Simulation summary

[r2SCAN+rVV10] amorphous SiO2 surface model (OH coverage = 4.1 nm⁻²), band of the rock of CH3 bonded to Si (the highest in wavenumber of 3 such; 2 modes per cell) at the reacting site before the step O-H* + O-SiMe2(NMe2)* → (O)2SiMe2* + HNMe2 (earlier: SiMe2(NMe2)2 binds at O-H and loses NMe2 as HNMe2), lateral cell size 1.5 nm² (remark: not checked against measurements; one small patch, and a learned potential made the glass): out-of-plane IR intensity per cell = 39 km/mol
[rev-vdW-DF2] elementary step MoO2F2* + H* → MoO2F* + HF* on Mo(110) (remark: this method missed its lab check; only an estimate, as no saddle converged): activation barrier with respect to the separately adsorbed reactants = 1.94 eV
[RPBE] 2-atom ruthenium cluster on the (111) surface of rhodium, lowest-energy geometry found, no chemical reaction with the support (remark: the same calculation in r2SCAN+rVV10 missed its lab check; its magnetic state differs between methods): binding energy per atom relative to isolated adatoms (positive = bound) = 0.36 eV, energy required to detach a single atom from the cluster onto the bare surface as an isolated adatom = 0.73 eV, E/atom above the bulk metal = 1.63 eV, average binding energy per atom of the supported cluster, free-atom reference (positive = bound) = 4.34 eV
[HSE06 ΔSCF on r2SCAN+rVV10 geometries] am-HfO2 with a surface OH concentration of 6.7 per nm², O atom (in C2F3O2; bonded to C, and to Hf of the surface; one of 2 alike) of reacted CF3COOH (split into C2F3O2 (on Hf) and H (on O)), surface concentration Γ = 0.84 nm⁻² (remark: its lab check passed, but had no case like this; one small patch, and a learned potential made the glass; other products may be lower): oxygen 1s ionisation energy referred to the adsorbate-free surface's vacuum level after calibration against a single measured line = 536.85 eV, oxygen 1s core-electron binding energy shift (ΔCEBE) from the same level in the substrate = 2.51 eV
[r2SCAN+rVV10] Y-doped rutile TiO2 with 2 Y replacing Ti and 1 O vacancy per 8 formula units, lowest arrangement found, (110) film clamped to the lattice of SnO2, space group Imm2, the ideal rutile cell's axes a ≤ b (remark: not checked against measurements; for one orientation of the dopants; undoped rutile TiO2 comes out much too soft; includes local shifts around the defects): mean Ti polar displacement along the a axis = 0.082 Å, b component of the average Ti polar displacement = 0.082 Å, c component of the average Ti polar displacement = 0.000 Å, ionic polarization calculated from formal charges = 11.4 μC/cm²
[rev-vdW-DF2] AlN(0001) with H2O on one quarter of the topmost Al atoms and OH on all the others, band of the O-H stretch of hydrogen-bonded OH2 bonded to Al (the highest in wavenumber of 6 such; one mode per cell), lateral cell size 1.0 nm² (remark: the slab has an unscreened polarization field): bond length averaged over the stretching bonds = 1.005 Å
[DFT-r2SCAN] the Σ3 (552)/(112)[1-10] asymmetric tilt grain boundary in bcc Fe (remark: not checked against measurements): energy per unit area to cleave the defect-free crystal along the boundary planes = 5.22 J/m2
[PBE0-D3(BJ)/SMD//B3LYP-D4] cleavage of the Si–H bond in SiH(SiH3)2-H (Si cluster model) by aqueous OH⁻, 2 additional explicit water molecules, 1 M etchant, associative mechanism (remark: this method missed its lab check; rough, as its top isn't a saddle): ΔG‡ at 25 °C (maximum rise in G from the reactants or any prior minimum) = 64.5 kJ mol⁻¹, log₁₀(k_TST/s⁻¹) per bond (25 °C, [etchant] = 1 M) = 1.5
[transition-state theory on ωB97M-V//r2SCAN+rVV10] a-InGaZnO4 surface, no adsorbates, etch step *In + *OH + HF(g) → *In-F + H2O(g) (HF turning OH into H2O, with its F going to In; once the site has reacted with 1 HF), lateral cell area of 1.16 nm² (remark: not checked against measurements; one patch of a glass that a learned potential made; the products lie above the transition state): log10 of the rate per empty site in s⁻¹ for gas-phase reactant at 1 Torr crossing the barrier at 25 °C = 3.9, log10 of the rate per empty site in s⁻¹ for gas-phase reactant at 1 Torr crossing the barrier at 250 °C = 3.2, log10 of the rate per empty site in s⁻¹ for gas-phase reactant at 1 Torr crossing the barrier at 600 °C = 2.8, log10 of the rate constant (s⁻¹) from the adsorbed state at 25 °C = 7.4, log10 of the rate constant (s⁻¹) from the adsorbed state at 250 °C = 9.3, log10 of the rate constant (s⁻¹) from the adsorbed state at 600 °C = 10.2
[PBEsol (partly with r2SCAN force constants) + T-matrix and Boltzmann transport] beta-Si3N4, point defect Er_Si, -1 charge state, 1 × 10²⁰ defects per cm³, excluding phonon scattering by free carriers (remark: the same calculation in r2SCAN missed its lab check on dopants that give free carriers; the defect's scattering is probably a little low; this method makes the pure crystal's conductivity far too high): avg. phonon-defect relaxation rate 1/τ_def (f = 2 THz) = 170 ns⁻¹, avg. phonon-defect relaxation rate 1/τ_def (f = 3 THz) = 550 ns⁻¹, avg. phonon-defect relaxation rate 1/τ_def (f = 4 THz) = 200 ns⁻¹, avg. phonon-defect relaxation rate 1/τ_def (f = 6 THz) = 200 ns⁻¹, avg. phonon-defect relaxation rate 1/τ_def (f = 8 THz) = 190 ns⁻¹, avg. phonon-defect relaxation rate 1/τ_def (f = 12 THz) = 150 ns⁻¹
[HSE06 on r2SCAN geometries] Ge (P63/mmc), I2 stacking fault on (0001): fault energy per unit area = -76.3 mJ/m²
[r2SCAN+rVV10] clean Ir(111), Hf atom (bonded to 4 I, and to 4 Ir of the surface) of intact adsorbed HfI4, surface concentration Γ = 0.98 nm⁻² (remark: partly dissociated, with a bond stretched by over 18%; at best metastable, as a reacted form is lower): shortest Hf–I bond = 2.82 Å, maximum Hf–I bond length = 3.33 Å, shortest Hf–Ir_surf bond distance = 2.45 Å, Hf-Ir bond length to surface (max) = 3.19 Å, height z (z = 0 at the top heavy atom of the adsorbate-free surface) = 2.2 Å